DFT results

Crystal	Case	Method	Distance from Fe to C (the 2nd nearest C among the neighbors of Fe and of its starting site) [Å]	Stretching force constant between Fe and C (the 2nd nearest C among the neighbors of Fe and of its starting site) [eV/Å²]	Distance from Fe to C (the 3rd nearest C among the neighbors of Fe and of its starting site) [Å]	Stretching force constant between Fe and C (the 3rd nearest C among the neighbors of Fe and of its starting site) [eV/Å²]	Distance from Fe to Si (the 4th nearest Si among the neighbors of Fe and of its starting site) [Å]	Stretching force constant between Fe and Si (the 4th nearest Si among the neighbors of Fe and of its starting site) [eV/Å²]
4H-SiC	substitutional Fe impurity at the C site (FeC), 4H polytype, quasi-cubic (k) C site, charge +1, 1 unpaired electron, Fe relaxed off the site, like an interstitial beside a vacancy	DFT-r2SCAN	2.23	3.1	2.34	1.5	2.81	-2.0